Calculated properties

When MoSSe (Pnma) is calculated with GGA-PBEsol, the elastic Debye temperature is 423.6 K.